Relaxed structures from a DFT study of Si at the Σ7 (321)[-111] symmetric tilt grain boundary in fcc Cu

They can include metastable forms and reference structures, such as a clean host or a free molecule. Learned potentials proposed many of the starting structures, and made any amorphous part.

A slab (199 Cu and 1 Si atoms), relaxed in r2SCAN with the first 32 atoms held:
200
Lattice="8.2576 -3.8621 0 8.2576 7.7243 0 0 0 36.37" pbc="T T F"
Cu 4.974 -0.899 16.291
Cu 11.168 -0.899 16.291
Cu 9.103 2.963 16.291
Cu 15.297 2.963 16.291
Cu 6.921 -2.365 17.173
Cu 4.856 1.497 17.173
Cu 11.05 1.497 17.173
Cu 8.985 5.359 17.173
Cu 0.884 0.216 17.443
Cu 7.078 0.216 17.443
Cu 5.014 4.078 17.443
Cu 11.207 4.078 17.443
Cu 2.869 -1.207 17.562
Cu 9.063 -1.207 17.562
Cu 6.998 2.655 17.562
Cu 13.192 2.655 17.562
Cu 5.237 -0.889 18.631
Cu 11.431 -0.889 18.631
Cu 9.366 2.973 18.631
Cu 15.559 2.973 18.631
Cu 3.312 0.571 19.028
Cu 9.506 0.571 19.028
Cu 7.441 4.433 19.028
Cu 13.635 4.433 19.028
Cu 9.502 -2.153 19.629
Cu 7.438 1.709 19.629
Cu 13.631 1.709 19.629
Cu 11.566 5.571 19.629
Cu 7.442 -0.772 19.793
Cu 5.377 3.09 19.793
Cu 11.571 3.09 19.793
Cu 9.506 6.952 19.793
Cu 9.075 -2.716 6.511
Cu 7.135 0.949 6.488
Cu 13.251 1.013 6.507
Cu 11.17 4.89 6.503
Cu 2.87 -0.353 6.886
Si 9.119 -0.343 6.902
Cu 7.014 3.46 6.894
Cu 13.198 3.483 6.897
Cu 4.941 -1.741 7.309
Cu 2.892 2.142 7.277
Cu 9.102 2.114 7.282
Cu 7.016 5.972 7.302
Cu 4.955 0.73 7.727
Cu 11.126 0.722 7.729
Cu 9.062 4.582 7.743
Cu 6.986 -3.159 7.765
Cu 7.012 -0.717 8.215
Cu 4.932 3.17 8.223
Cu 11.122 3.181 8.226
Cu 9.053 7.054 8.188
Cu 9.057 -2.024 8.802
Cu 6.994 1.821 8.753
Cu 13.186 1.826 8.759
Cu 11.117 5.702 8.752
Cu 9.083 0.447 9.237
Cu 2.886 0.468 9.204
Cu 7.018 4.316 9.216
Cu 13.203 4.325 9.226
Cu 4.96 -0.916 9.682
Cu 11.156 -0.922 9.693
Cu 9.084 2.934 9.681
Cu 15.281 2.937 9.69
Cu 7.009 -2.313 10.188
Cu 4.955 1.554 10.165
Cu 11.148 1.562 10.169
Cu 9.082 5.421 10.161
Cu 0.828 0.16 10.64
Cu 7.02 0.162 10.642
Cu 4.958 4.026 10.639
Cu 11.148 4.033 10.642
Cu 2.898 -1.204 11.118
Cu 7.025 2.649 11.121
Cu 13.219 2.657 11.128
Cu 9.089 -1.211 11.159
Cu 2.895 1.278 11.588
Cu 9.089 1.279 11.599
Cu 7.025 5.139 11.59
Cu 13.214 5.144 11.602
Cu 4.959 -0.093 12.078
Cu 11.15 -0.091 12.074
Cu 9.088 3.768 12.072
Cu 15.282 3.763 12.084
Cu 7.03 -1.479 12.58
Cu 4.966 2.384 12.571
Cu 11.16 2.387 12.574
Cu 9.097 6.242 12.569
Cu 9.09 -2.883 13.038
Cu 7.026 0.986 13.033
Cu 13.219 0.987 13.03
Cu 11.153 4.85 13.031
Cu 2.894 -0.373 13.515
Cu 9.089 -0.371 13.537
Cu 7.026 3.488 13.516
Cu 13.217 3.489 13.524
Cu 4.969 -1.743 13.963
Cu 2.904 2.118 13.959
Cu 9.099 2.12 13.963
Cu 7.035 5.977 13.962
Cu 7.026 -3.119 14.484
Cu 4.96 0.743 14.479
Cu 11.154 0.742 14.476
Cu 9.091 4.603 14.476
Cu 7.052 -0.683 15.024
Cu 4.988 3.179 15.017
Cu 11.181 3.179 15.021
Cu 9.116 7.037 15.022
Cu 9.082 -2.078 15.373
Cu 7.016 1.787 15.37
Cu 13.211 1.785 15.37
Cu 11.145 5.649 15.37
Cu 2.907 0.519 15.897
Cu 9.101 0.523 15.905
Cu 7.037 4.379 15.895
Cu 13.229 4.382 15.899
Cu 7.445 -3.175 20.477
Cu 5.38 0.687 20.478
Cu 11.573 0.686 20.48
Cu 9.509 4.549 20.478
Cu 5.397 -1.774 20.98
Cu 3.333 2.089 20.981
Cu 9.525 2.089 20.981
Cu 7.462 5.951 20.979
Cu 3.297 -0.411 21.388
Cu 9.491 -0.412 21.389
Cu 7.426 3.45 21.389
Cu 13.619 3.451 21.389
Cu 1.249 0.927 21.916
Cu 7.442 0.927 21.916
Cu 5.377 4.788 21.917
Cu 11.571 4.788 21.917
Cu 7.451 -1.521 22.346
Cu 5.386 2.341 22.347
Cu 11.58 2.341 22.347
Cu 9.515 6.203 22.348
Cu 5.368 -0.14 22.867
Cu 11.561 -0.14 22.868
Cu 9.497 3.722 22.868
Cu 15.69 3.722 22.866
Cu 3.312 1.234 23.336
Cu 9.505 1.233 23.337
Cu 7.441 5.096 23.335
Cu 13.634 5.096 23.336
Cu 3.306 -1.249 23.793
Cu 9.499 -1.249 23.793
Cu 7.435 2.613 23.793
Cu 13.628 2.613 23.793
Cu 1.244 0.124 24.29
Cu 7.437 0.124 24.289
Cu 5.373 3.986 24.289
Cu 11.566 3.986 24.29
Cu 7.437 -2.35 24.762
Cu 5.372 1.512 24.763
Cu 11.565 1.512 24.763
Cu 9.501 5.375 24.763
Cu 5.369 -0.976 25.247
Cu 3.305 2.886 25.247
Cu 9.498 2.886 25.248
Cu 7.434 6.748 25.247
Cu 3.304 0.397 25.724
Cu 9.497 0.396 25.724
Cu 7.433 4.259 25.723
Cu 13.626 4.259 25.724
Cu 9.491 -2.075 26.192
Cu 7.427 1.786 26.192
Cu 13.62 1.787 26.192
Cu 11.556 5.649 26.192
Cu 7.432 -0.691 26.677
Cu 5.367 3.171 26.677
Cu 11.561 3.171 26.678
Cu 9.496 7.034 26.677
Cu 7.426 -3.17 27.142
Cu 5.361 0.691 27.142
Cu 11.554 0.691 27.142
Cu 9.49 4.554 27.142
Cu 5.341 -1.803 27.608
Cu 3.277 2.059 27.609
Cu 9.47 2.058 27.609
Cu 7.406 5.921 27.608
Cu 3.271 -0.46 28.146
Cu 9.464 -0.46 28.145
Cu 7.399 3.402 28.144
Cu 13.593 3.402 28.145
Cu 1.219 0.953 28.615
Cu 7.412 0.953 28.614
Cu 5.348 4.815 28.614
Cu 11.541 4.815 28.614
Cu 7.424 -1.516 29.062
Cu 5.36 2.346 29.063
Cu 11.553 2.346 29.063
Cu 9.489 6.208 29.063
Cu 5.357 -0.146 29.468
Cu 11.55 -0.146 29.468
Cu 9.486 3.716 29.467
Cu 15.679 3.717 29.467
Cu 3.327 1.248 29.865
Cu 9.521 1.247 29.864
Cu 7.455 5.11 29.863
Cu 13.649 5.11 29.864

A slab (199 Cu and 1 Si atoms), relaxed in r2SCAN with the first 32 atoms held:
200
Lattice="8.2576 -3.8621 0 8.2576 7.7243 0 0 0 36.37" pbc="T T F"
Cu 4.974 -0.899 16.291
Cu 11.168 -0.899 16.291
Cu 9.103 2.963 16.291
Cu 15.297 2.963 16.291
Cu 6.921 -2.365 17.173
Cu 4.856 1.497 17.173
Cu 11.05 1.497 17.173
Cu 8.985 5.359 17.173
Cu 0.884 0.216 17.443
Cu 7.078 0.216 17.443
Cu 5.014 4.078 17.443
Cu 11.207 4.078 17.443
Cu 2.869 -1.207 17.562
Cu 9.063 -1.207 17.562
Cu 6.998 2.655 17.562
Cu 13.192 2.655 17.562
Cu 5.237 -0.889 18.631
Cu 11.431 -0.889 18.631
Cu 9.366 2.973 18.631
Cu 15.559 2.973 18.631
Cu 3.312 0.571 19.028
Cu 9.506 0.571 19.028
Cu 7.441 4.433 19.028
Cu 13.635 4.433 19.028
Cu 9.502 -2.153 19.629
Cu 7.438 1.709 19.629
Cu 13.631 1.709 19.629
Cu 11.566 5.571 19.629
Cu 7.442 -0.772 19.793
Cu 5.377 3.09 19.793
Cu 11.571 3.09 19.793
Cu 9.506 6.952 19.793
Si 11.291 2.414 6.115
Cu 13.216 1.042 6.436
Cu 9.122 -2.862 6.499
Cu 7.065 1.033 6.497
Cu 11.189 4.788 6.476
Cu 13.268 3.501 6.849
Cu 2.885 -0.419 6.893
Cu 9.075 -0.391 6.881
Cu 7.012 3.498 6.891
Cu 9.145 2.14 7.2
Cu 4.956 -1.751 7.308
Cu 2.893 2.083 7.31
Cu 7.028 5.972 7.301
Cu 4.946 0.712 7.741
Cu 11.132 0.683 7.746
Cu 7.023 -3.137 7.755
Cu 9.067 4.597 7.758
Cu 7.002 -0.686 8.213
Cu 4.938 3.168 8.198
Cu 9.069 7.03 8.223
Cu 11.123 3.207 8.369
Cu 7.022 1.832 8.741
Cu 9.077 -2.028 8.754
Cu 13.204 1.822 8.761
Cu 11.14 5.694 8.759
Cu 2.898 0.45 9.222
Cu 9.08 0.461 9.217
Cu 7.015 4.315 9.211
Cu 13.227 4.32 9.217
Cu 4.969 -0.92 9.691
Cu 11.158 -0.925 9.688
Cu 9.068 2.933 9.704
Cu 15.285 2.94 9.684
Cu 7.029 -2.301 10.17
Cu 11.145 1.54 10.187
Cu 4.965 1.556 10.158
Cu 9.091 5.412 10.168
Cu 0.836 0.164 10.635
Cu 7.027 0.167 10.638
Cu 4.961 4.023 10.633
Cu 11.154 4.039 10.685
Cu 2.906 -1.207 11.133
Cu 9.095 -1.211 11.127
Cu 7.021 2.651 11.127
Cu 13.222 2.652 11.131
Cu 2.904 1.276 11.592
Cu 9.09 1.274 11.605
Cu 7.027 5.139 11.586
Cu 13.227 5.14 11.594
Cu 4.966 -0.093 12.08
Cu 11.158 -0.103 12.082
Cu 9.087 3.766 12.09
Cu 15.286 3.767 12.075
Cu 7.038 -1.478 12.572
Cu 4.968 2.381 12.569
Cu 11.163 2.379 12.578
Cu 9.103 6.245 12.567
Cu 9.097 -2.879 13.03
Cu 7.029 0.984 13.032
Cu 13.222 0.982 13.033
Cu 11.159 4.851 13.052
Cu 2.901 -0.374 13.524
Cu 9.093 -0.376 13.523
Cu 7.025 3.489 13.519
Cu 13.221 3.489 13.524
Cu 4.975 -1.744 13.96
Cu 2.91 2.115 13.963
Cu 9.099 2.117 13.967
Cu 7.036 5.979 13.955
Cu 7.031 -3.12 14.477
Cu 4.964 0.743 14.48
Cu 11.157 0.742 14.482
Cu 9.091 4.608 14.483
Cu 7.054 -0.685 15.021
Cu 4.99 3.177 15.023
Cu 11.182 3.177 15.022
Cu 9.117 7.04 15.016
Cu 9.084 -2.077 15.37
Cu 7.017 1.785 15.371
Cu 13.213 1.785 15.371
Cu 11.146 5.65 15.378
Cu 2.908 0.52 15.899
Cu 9.1 0.519 15.899
Cu 7.037 4.38 15.897
Cu 13.232 4.381 15.897
Cu 7.444 -3.174 20.477
Cu 5.381 0.687 20.477
Cu 11.572 0.687 20.476
Cu 9.509 4.548 20.48
Cu 5.397 -1.774 20.98
Cu 3.333 2.089 20.979
Cu 9.526 2.088 20.981
Cu 7.462 5.951 20.979
Cu 3.297 -0.41 21.388
Cu 9.49 -0.412 21.389
Cu 7.426 3.45 21.389
Cu 13.619 3.451 21.386
Cu 1.249 0.928 21.918
Cu 7.442 0.927 21.919
Cu 5.377 4.788 21.913
Cu 11.569 4.789 21.918
Cu 7.451 -1.519 22.348
Cu 5.386 2.34 22.347
Cu 11.579 2.34 22.349
Cu 9.514 6.204 22.348
Cu 5.369 -0.14 22.867
Cu 11.561 -0.14 22.865
Cu 9.496 3.721 22.869
Cu 15.689 3.725 22.863
Cu 3.312 1.234 23.336
Cu 9.505 1.233 23.338
Cu 7.44 5.095 23.331
Cu 13.632 5.095 23.336
Cu 3.305 -1.249 23.794
Cu 9.498 -1.247 23.795
Cu 7.435 2.612 23.797
Cu 13.627 2.612 23.787
Cu 1.243 0.124 24.289
Cu 7.439 0.125 24.297
Cu 5.372 3.986 24.283
Cu 11.562 3.983 24.29
Cu 7.435 -2.347 24.762
Cu 5.375 1.512 24.763
Cu 11.564 1.51 24.765
Cu 9.498 5.373 24.764
Cu 5.37 -0.976 25.246
Cu 3.305 2.889 25.245
Cu 7.431 6.749 25.238
Cu 9.496 2.881 25.254
Cu 3.303 0.398 25.723
Cu 9.498 0.402 25.732
Cu 7.43 4.262 25.717
Cu 13.621 4.255 25.721
Cu 9.491 -2.072 26.19
Cu 7.437 1.791 26.202
Cu 13.616 1.786 26.186
Cu 11.552 5.647 26.189
Cu 7.438 -0.69 26.681
Cu 5.367 3.174 26.67
Cu 11.551 3.17 26.675
Cu 9.495 7.035 26.674
Cu 7.425 -3.174 27.131
Cu 5.36 0.692 27.137
Cu 11.542 0.695 27.148
Cu 9.487 4.546 27.138
Cu 5.337 -1.809 27.602
Cu 3.274 2.057 27.602
Cu 7.404 5.925 27.599
Cu 9.474 2.03 27.681
Cu 3.272 -0.461 28.139
Cu 7.406 3.404 28.136
Cu 13.594 3.403 28.142
Cu 9.474 -0.425 28.16
Cu 1.221 0.97 28.611
Cu 7.42 0.952 28.591
Cu 5.353 4.818 28.607
Cu 11.544 4.813 28.615
Cu 7.422 -1.522 29.037
Cu 11.536 2.333 29.024
Cu 5.38 2.338 29.059
Cu 9.49 6.226 29.059
Cu 11.588 -0.161 29.426
Cu 9.488 3.752 29.436
Cu 5.368 -0.148 29.457
Cu 15.682 3.723 29.461
Cu 3.338 1.243 29.855
Cu 7.453 5.119 29.853
Cu 13.654 5.113 29.861

A slab (200 Cu and 1 Si atoms), relaxed in r2SCAN with the first 32 atoms held:
201
Lattice="8.2576 -3.8621 0 8.2576 7.7243 0 0 0 36.37" pbc="T T F"
Cu 4.974 -0.899 16.291
Cu 11.168 -0.899 16.291
Cu 9.103 2.963 16.291
Cu 15.297 2.963 16.291
Cu 6.921 -2.365 17.173
Cu 4.856 1.497 17.173
Cu 11.05 1.497 17.173
Cu 8.985 5.359 17.173
Cu 0.884 0.216 17.443
Cu 7.078 0.216 17.443
Cu 5.014 4.078 17.443
Cu 11.207 4.078 17.443
Cu 2.869 -1.207 17.562
Cu 9.063 -1.207 17.562
Cu 6.998 2.655 17.562
Cu 13.192 2.655 17.562
Cu 5.237 -0.889 18.631
Cu 11.431 -0.889 18.631
Cu 9.366 2.973 18.631
Cu 15.559 2.973 18.631
Cu 3.312 0.571 19.028
Cu 9.506 0.571 19.028
Cu 7.441 4.433 19.028
Cu 13.635 4.433 19.028
Cu 9.502 -2.153 19.629
Cu 7.438 1.709 19.629
Cu 13.631 1.709 19.629
Cu 11.566 5.571 19.629
Cu 7.442 -0.772 19.793
Cu 5.377 3.09 19.793
Cu 11.571 3.09 19.793
Cu 9.506 6.952 19.793
Si 11.284 2.417 6.114
Cu 13.209 1.045 6.435
Cu 9.114 -2.859 6.498
Cu 7.057 1.037 6.496
Cu 11.181 4.791 6.475
Cu 13.261 3.504 6.848
Cu 2.877 -0.416 6.892
Cu 9.067 -0.388 6.88
Cu 7.006 3.502 6.891
Cu 9.138 2.143 7.199
Cu 4.949 -1.748 7.307
Cu 2.885 2.085 7.309
Cu 7.021 5.976 7.301
Cu 4.939 0.714 7.741
Cu 11.126 0.685 7.745
Cu 7.016 -3.134 7.754
Cu 9.061 4.6 7.758
Cu 6.995 -0.683 8.212
Cu 4.931 3.171 8.197
Cu 9.062 7.033 8.222
Cu 11.116 3.21 8.368
Cu 7.016 1.834 8.74
Cu 9.07 -2.025 8.753
Cu 13.198 1.825 8.761
Cu 11.133 5.697 8.758
Cu 2.892 0.453 9.221
Cu 9.073 0.464 9.217
Cu 7.008 4.318 9.211
Cu 13.22 4.323 9.215
Cu 4.963 -0.918 9.691
Cu 11.151 -0.922 9.687
Cu 9.062 2.936 9.704
Cu 15.279 2.943 9.684
Cu 7.023 -2.298 10.17
Cu 11.139 1.543 10.186
Cu 4.959 1.558 10.158
Cu 9.085 5.415 10.168
Cu 0.83 0.167 10.634
Cu 7.021 0.17 10.638
Cu 4.955 4.025 10.633
Cu 11.148 4.042 10.684
Cu 2.9 -1.205 11.133
Cu 9.089 -1.208 11.127
Cu 7.015 2.654 11.127
Cu 13.216 2.655 11.131
Cu 2.898 1.279 11.592
Cu 9.085 1.276 11.605
Cu 7.022 5.141 11.585
Cu 13.222 5.143 11.593
Cu 4.961 -0.091 12.08
Cu 11.153 -0.1 12.082
Cu 9.082 3.768 12.09
Cu 15.281 3.769 12.076
Cu 7.033 -1.476 12.572
Cu 4.963 2.383 12.569
Cu 11.158 2.381 12.578
Cu 9.098 6.247 12.567
Cu 9.093 -2.877 13.03
Cu 7.024 0.986 13.031
Cu 13.218 0.984 13.033
Cu 11.155 4.853 13.051
Cu 2.897 -0.372 13.523
Cu 9.089 -0.374 13.523
Cu 7.021 3.49 13.519
Cu 13.217 3.49 13.524
Cu 4.972 -1.743 13.96
Cu 2.906 2.116 13.963
Cu 9.096 2.119 13.967
Cu 7.033 5.98 13.955
Cu 7.028 -3.118 14.478
Cu 4.961 0.745 14.481
Cu 11.154 0.743 14.482
Cu 9.088 4.609 14.483
Cu 7.052 -0.683 15.021
Cu 4.987 3.178 15.022
Cu 11.18 3.179 15.021
Cu 9.115 7.042 15.016
Cu 9.082 -2.076 15.371
Cu 7.015 1.786 15.371
Cu 13.211 1.786 15.371
Cu 11.143 5.651 15.377
Cu 2.906 0.52 15.899
Cu 9.099 0.519 15.9
Cu 7.036 4.381 15.897
Cu 13.23 4.382 15.898
Cu 7.445 -3.176 20.478
Cu 5.381 0.687 20.477
Cu 11.573 0.686 20.478
Cu 9.509 4.548 20.48
Cu 5.398 -1.774 20.98
Cu 3.333 2.089 20.98
Cu 9.527 2.088 20.981
Cu 7.463 5.95 20.98
Cu 3.298 -0.412 21.387
Cu 9.491 -0.412 21.389
Cu 7.427 3.449 21.389
Cu 13.62 3.45 21.388
Cu 1.25 0.927 21.918
Cu 7.443 0.925 21.917
Cu 5.378 4.787 21.916
Cu 11.572 4.787 21.916
Cu 7.452 -1.522 22.348
Cu 5.388 2.34 22.348
Cu 11.581 2.34 22.348
Cu 9.516 6.203 22.348
Cu 5.369 -0.141 22.866
Cu 11.563 -0.141 22.868
Cu 9.498 3.721 22.868
Cu 15.691 3.722 22.867
Cu 3.313 1.232 23.335
Cu 9.506 1.232 23.336
Cu 7.442 5.094 23.335
Cu 13.636 5.094 23.336
Cu 3.307 -1.25 23.792
Cu 9.501 -1.25 23.794
Cu 7.437 2.611 23.794
Cu 13.63 2.611 23.793
Cu 1.245 0.123 24.291
Cu 7.439 0.122 24.29
Cu 5.374 3.984 24.29
Cu 11.568 3.984 24.289
Cu 7.439 -2.351 24.763
Cu 5.374 1.511 24.763
Cu 11.567 1.511 24.763
Cu 9.502 5.373 24.763
Cu 5.371 -0.978 25.247
Cu 3.307 2.884 25.247
Cu 9.5 2.884 25.248
Cu 7.436 6.746 25.247
Cu 3.306 0.395 25.724
Cu 9.499 0.395 25.725
Cu 7.435 4.257 25.724
Cu 13.628 4.257 25.724
Cu 9.494 -2.077 26.193
Cu 7.43 1.785 26.193
Cu 13.622 1.785 26.192
Cu 11.558 5.647 26.192
Cu 7.434 -0.693 26.677
Cu 5.37 3.17 26.677
Cu 11.563 3.17 26.677
Cu 9.498 7.032 26.678
Cu 7.428 -3.173 27.142
Cu 5.364 0.69 27.142
Cu 11.557 0.69 27.142
Cu 9.492 4.552 27.142
Cu 5.344 -1.806 27.608
Cu 3.28 2.057 27.608
Cu 9.473 2.057 27.609
Cu 7.409 5.919 27.608
Cu 3.273 -0.463 28.145
Cu 9.467 -0.462 28.146
Cu 7.402 3.4 28.145
Cu 13.595 3.4 28.145
Cu 1.221 0.951 28.615
Cu 7.415 0.951 28.615
Cu 5.351 4.813 28.614
Cu 11.544 4.813 28.614
Cu 7.427 -1.518 29.063
Cu 5.363 2.344 29.063
Cu 11.556 2.344 29.062
Cu 9.491 6.206 29.063
Cu 5.36 -0.148 29.466
Cu 11.553 -0.147 29.467
Cu 9.489 3.715 29.468
Cu 15.682 3.714 29.468
Cu 3.329 1.246 29.863
Cu 9.523 1.246 29.864
Cu 7.459 5.108 29.864
Cu 13.652 5.108 29.863

A slab (199 Cu and 1 Si atoms), relaxed in r2SCAN with the first 32 atoms held:
200
Lattice="8.2576 -3.8621 0 8.2576 7.7243 0 0 0 36.37" pbc="T T F"
Cu 4.974 -0.899 16.291
Cu 11.168 -0.899 16.291
Cu 9.103 2.963 16.291
Cu 15.297 2.963 16.291
Cu 6.921 -2.365 17.173
Cu 4.856 1.497 17.173
Cu 11.05 1.497 17.173
Cu 8.985 5.359 17.173
Cu 0.884 0.216 17.443
Cu 7.078 0.216 17.443
Cu 5.014 4.078 17.443
Cu 11.207 4.078 17.443
Cu 2.869 -1.207 17.562
Cu 9.063 -1.207 17.562
Cu 6.998 2.655 17.562
Cu 13.192 2.655 17.562
Cu 5.237 -0.889 18.631
Cu 11.431 -0.889 18.631
Cu 9.366 2.973 18.631
Cu 15.559 2.973 18.631
Cu 3.312 0.571 19.028
Cu 9.506 0.571 19.028
Cu 7.441 4.433 19.028
Cu 13.635 4.433 19.028
Cu 9.502 -2.153 19.629
Cu 7.438 1.709 19.629
Cu 13.631 1.709 19.629
Cu 11.566 5.571 19.629
Cu 7.442 -0.772 19.793
Cu 5.377 3.09 19.793
Cu 11.571 3.09 19.793
Cu 9.506 6.952 19.793
Cu 9.112 -2.84 6.509
Cu 7.048 1.022 6.506
Cu 13.241 1.022 6.507
Cu 11.177 4.883 6.508
Cu 2.886 -0.373 6.901
Cu 9.079 -0.372 6.9
Cu 7.015 3.489 6.899
Cu 13.208 3.489 6.901
Cu 4.951 -1.745 7.309
Cu 2.886 2.118 7.31
Cu 9.079 2.118 7.31
Cu 7.015 5.98 7.309
Cu 7.003 -3.138 7.754
Cu 4.939 0.724 7.753
Cu 11.132 0.724 7.754
Cu 9.068 4.587 7.754
Cu 6.991 -0.689 8.22
Cu 4.926 3.173 8.221
Cu 11.119 3.172 8.222
Cu 9.055 7.035 8.222
Cu 9.061 -2.03 8.762
Cu 6.997 1.831 8.761
Cu 13.19 1.831 8.762
Cu 11.125 5.693 8.762
Cu 2.886 0.461 9.225
Cu 9.079 0.461 9.225
Cu 7.015 4.322 9.225
Cu 13.208 4.323 9.226
Cu 4.956 -0.919 9.694
Cu 11.149 -0.918 9.695
Cu 9.085 2.943 9.695
Cu 15.278 2.943 9.695
Cu 7.017 -2.302 10.171
Cu 4.953 1.56 10.171
Cu 11.146 1.56 10.172
Cu 9.081 5.422 10.172
Cu 0.828 0.167 10.643
Cu 7.022 0.166 10.64
Cu 4.957 4.029 10.642
Cu 11.15 4.028 10.642
Cu 2.896 -1.208 11.129
Cu 9.089 -1.208 11.13
Cu 7.024 2.653 11.129
Cu 13.218 2.654 11.129
Cu 2.896 1.278 11.597
Cu 9.089 1.278 11.597
Cu 7.025 5.141 11.597
Cu 13.218 5.141 11.598
Cu 4.96 -0.094 12.079
Cu 11.153 -0.093 12.081
Cu 9.088 3.769 12.081
Cu 15.281 3.769 12.079
Cu 7.032 -1.477 12.572
Cu 4.967 2.385 12.573
Cu 11.16 2.385 12.574
Cu 9.096 6.247 12.573
Cu 9.091 -2.877 13.034
Cu 7.026 0.985 13.032
Cu 13.219 0.986 13.034
Cu 11.155 4.848 13.033
Cu 2.896 -0.372 13.522
Cu 9.089 -0.372 13.522
Cu 7.025 3.49 13.522
Cu 13.219 3.49 13.522
Cu 4.97 -1.743 13.963
Cu 2.906 2.119 13.962
Cu 9.099 2.119 13.963
Cu 7.035 5.982 13.962
Cu 7.026 -3.117 14.48
Cu 4.962 0.744 14.48
Cu 11.155 0.745 14.482
Cu 9.091 4.606 14.481
Cu 7.052 -0.683 15.02
Cu 4.987 3.179 15.02
Cu 11.181 3.179 15.02
Cu 9.117 7.041 15.022
Cu 9.081 -2.076 15.371
Cu 7.016 1.786 15.37
Cu 13.211 1.786 15.37
Cu 11.146 5.648 15.37
Cu 2.908 0.518 15.897
Cu 9.1 0.518 15.897
Cu 7.036 4.38 15.896
Cu 13.23 4.38 15.897
Cu 7.445 -3.174 20.476
Cu 5.379 0.687 20.477
Cu 11.573 0.687 20.475
Cu 9.508 4.552 20.471
Cu 5.398 -1.773 20.98
Cu 3.333 2.088 20.978
Cu 9.526 2.088 20.979
Cu 7.461 5.951 20.981
Cu 3.298 -0.411 21.389
Cu 9.491 -0.414 21.388
Cu 7.424 3.451 21.387
Cu 13.622 3.45 21.389
Cu 1.25 0.922 21.915
Cu 7.441 0.924 21.914
Cu 5.376 4.787 21.919
Cu 11.573 4.788 21.919
Cu 7.453 -1.524 22.348
Cu 5.383 2.338 22.349
Cu 11.579 2.339 22.349
Cu 9.518 6.202 22.349
Cu 5.369 -0.141 22.869
Cu 11.561 -0.142 22.866
Cu 9.498 3.726 22.851
Cu 15.693 3.722 22.87
Cu 3.31 1.233 23.34
Cu 9.505 1.229 23.33
Cu 7.444 5.097 23.336
Cu 13.636 5.096 23.335
Cu 9.501 -1.256 23.792
Cu 3.309 -1.247 23.793
Cu 7.431 2.61 23.785
Cu 13.629 2.612 23.792
Cu 1.248 0.122 24.293
Cu 7.436 0.121 24.287
Cu 5.371 3.985 24.29
Cu 11.569 3.985 24.292
Cu 7.439 -2.349 24.765
Cu 5.368 1.512 24.764
Cu 11.565 1.511 24.766
Cu 9.506 5.375 24.761
Cu 5.371 -0.974 25.25
Cu 9.498 2.892 25.211
Cu 3.305 2.886 25.254
Cu 7.436 6.747 25.251
Cu 3.313 0.397 25.736
Cu 9.493 0.386 25.712
Cu 7.435 4.254 25.717
Cu 13.632 4.26 25.721
Cu 9.496 -2.079 26.197
Cu 7.42 1.782 26.186
Cu 13.621 1.782 26.194
Cu 11.561 5.648 26.192
Cu 7.431 -0.69 26.687
Cu 5.36 3.169 26.679
Cu 11.566 3.17 26.681
Cu 9.502 7.025 26.679
Cu 7.438 -3.173 27.143
Cu 9.492 4.546 27.143
Cu 5.385 0.694 27.16
Cu 11.549 0.688 27.153
Cu 9.474 2.068 27.534
Cu 5.343 -1.804 27.609
Cu 3.28 2.056 27.622
Cu 7.413 5.913 27.609
Cu 7.389 3.409 28.119
Cu 13.609 3.403 28.134
Cu 3.273 -0.469 28.153
Cu 9.461 -0.469 28.156
Cu 1.225 0.935 28.614
Cu 5.35 4.81 28.616
Cu 11.534 4.807 28.612
Cu 7.478 0.976 28.692
Cu 7.414 -1.538 29.058
Cu 5.361 2.349 29.064
Cu 11.591 2.36 29.083
Cu 9.488 6.181 29.066
Cu 5.373 -0.145 29.465
Cu 11.537 -0.141 29.511
Cu 9.466 3.649 29.479
Cu 15.683 3.704 29.471
Si 9.628 1.266 29.78
Cu 3.338 1.239 29.871
Cu 7.457 5.096 29.865
Cu 13.638 5.098 29.862
